Calculated properties

With ωB97M-V//r²SCAN+rVV10, we obtain for the reaction Ti* + 4 F* + SiH4(g) → Ti vacancy + TiHF3(g) + SiH3F(g) at a top Ti atom (originally bonded to 4 O and 2 F) on (101) facet of anatase TiO₂, fluorinated with 10.3 F per nm² (1.16 nm² cell) (remark: r2SCAN+rVV10 missed its lab check on which materials etch) an energy of the overall reaction per atom removed of 4.27 eV.
Calculations on Ag on Zn's site next to a vacancy of S in zinc-blende ZnS in F-43m (charge -1, atom: Ag with 3 Zn at 2.66 Å and 3 S at 2.75 Å, part of the defect) with r²SCAN ΔSCF (remark: such values missed their lab check, which had only other elements) yield an Ag 3d binding energy minus that of silver substituting for zinc in charge state -1 of 1.29 eV, an initial-state contribution to the Ag 3d core-level shift relative to substitutional Ag on the Zn site in charge state -1 of 1.58 eV and a final-state component of the Ag 3d CLS (vs. Ag_Zn with q = -1) of -0.29 eV.
Calculations on cadmium diffusing by the vacancy mechanism in Zr in P6₃/mmc (on Zr's site, paired with a vacancy of Zr) with r2SCAN yield a local magnetic moment on Cd in the transition state of 0 μB, a relaxation volume ΔV_rel at the transition state of -10.8 Å^3 and a nearest cadmium-zirconium distance at the transition state of 2.88 Å.
Calculations on the gas-phase abstraction W((CH3)3CN)2(N(CH3)2)2 + OH → W((CH3)3CN)2(CH3NCH2)(N(CH3)2) + H2O with ωB97X-D3(BJ) yield an entropy change of the reaction at 298 K and 1 bar of 24.1 J/(mol K) and a ΔZPE_rxn of -4.7 kJ/mol.
Calculations on one Mn adatom on Si(111):F (one F on each surface Si) with transition-state theory on PBEsol with r²SCAN+rVV10's prefactor (remark: the same calculation in r2SCAN+rVV10 missed its lab check on barriers; functionals disagree on its spin; an idealized termination) yield a single-path hopping rate in the most favorable direction at 25 °C of 1.7e+09 s⁻¹, a single-path hopping rate in the most favorable direction at 100 °C of 7.1e+09 s⁻¹, a single-path hopping rate in the most favorable direction at 250 °C of 3.6e+10 s⁻¹ and a single-path hopping rate in the most favorable direction at 400 °C of 9e+10 s⁻¹.
With r²SCAN+rVV10, we obtain for the band of the bend of OH bonded to Si (mixed with the Si-O stretch of OH bonded to Si; motion of the slab's own bonds; the 3rd highest in wavenumber of 3 such; 3 modes per cell) at the reacting site after the step O-H* + RuCpEt(CO)2 → O-Ru(C5H5)(CO)2* + C2H6 on hydroxylated α-cristobalite SiO₂(101) (single silanols, 4.9 OH/nm²) (1.6 nm² cell) (remark: such values missed their lab check in r2SCAN+rVV10; the product may have lower forms) an intensity-weighted average harmonic wavenumber of 893 cm^-1.
With binary-encounter-Bethe (BEB) theory on G0W0 levels//ωB97X-D3(BJ), we obtain for gaseous Ti(MeCp)H3 (name: trihydrido(methylcyclopentadienyl)titanium) (remark: not checked against measurements) a k_ion (Maxwellian electrons, k_BT = 2 eV) of 6.5e-16 m³/s, a k_ion (Maxwellian electrons, k_BT = 3 eV) of 4.9e-15 m³/s, a k_ion (Maxwellian electrons, k_BT = 5 eV) of 3e-14 m³/s and a k_ion (Maxwellian electrons, k_BT = 10 eV) of 1.5e-13 m³/s.
Calculations on gaseous CClBr (name: bromochloromethylene) with binary-encounter-Bethe (BEB) theory on G0W0 levels//ωB97X-D3(BJ) (remark: not checked against measurements) yield an electron-impact TICS at 10 eV of 0.0173 Å², an electron-impact TICS at 12 eV of 0.386 Å², an electron-impact TICS at 15 eV of 1.58 Å², an electron-impact TICS at 20 eV of 3.86 Å², an electron-impact TICS at 30 eV of 6.86 Å² and an electron-impact TICS at 50 eV of 9.12 Å².
With r2SCAN, we obtain for a carbon-for-copper substitution in Cu₂O in Pn-3m a C–O nearest-neighbour bond length for charge -1 of 1.23 Å and a Δr(C) from the lattice site, q = -1 of 0.39 Å.
With G₀W₀@r²SCAN + r²SCAN relaxation energies, we obtain for a tantalum-for-aluminum substitution in Al₂MgO₄ spinel (remark: spin-orbit coupling matters here, and is left out; less sure for a partly filled d or f shell; the host's gap may be too narrow; not converged with the cell's size; not checked against measurements) a charge-state transition level (2+/+) referenced to the VBM of 4.81 eV.
Calculations on a manganese-for-indium substitution in ordered In₀.₁₂₅Al₀.₈₇₅N in Cm (an ordered alloy) with HSE06 (remark: this method missed its lab check on levels) yield a zero-phonon transition energy for electron capture by the q = 0 defect of 2.33 eV, a lattice relaxation energy for electron capture by the 0 charge state of 0.80 eV, an average phonon energy for electron capture in charge state 0 of 85 meV, a lower bound on the Huang–Rhys factor S for electron capture in charge state 0 of 9.3, a classical nonradiative multiphonon (NMP) barrier for electron capture in charge state 0 of 0.74 eV and an E_em (radiative e⁻ capture, initial charge 0) of 1.54 eV.
With r2SCAN, we obtain for Mn on Ga's site next to interstitial Li in wurtzite GaN in P63mc (in its lowest form at each charge) (remark: the pair may not be bound; not checked against measurements) a V_rel (q = +2, E_F = VBM) of 5.9 Å^3, a relaxation volume at charge +2, Fermi level at the bottom of the conduction band of 17.3 Å^3, a strain derivative of the defect formation energy, dE_f/dε, for biaxial tension in the (001) plane, q = +2, E_F at the VBM of -200 meV/%, a rate of change of the formation energy with uniaxial-stress tensile strain along [100], q = +2, Fermi energy at the valence band edge, lowest value over orientations of -82 meV/% and a max. dE_f/dε over orientations (uniaxial stress ∥ [100], tensile ε > 0, q = +2, E_F = E_VBM) of -38 meV/%.